Computed values

Task: estimate the RPBE result for the (2-1-13) surface of Pr12In5As9 in P31m.
Answer: H adsorption energy (RPBE) -0.29 eV

Task: estimate the RPBE result for GaTaSi (110) in Fdd2, no. 43 (slab: large).
Answer: H adsorption energy (RPBE) -0.41 eV, N adsorption energy (RPBE) -1.15 eV and difference in energy of adsorption (H minus N) at the GGA-RPBE level 0.73 eV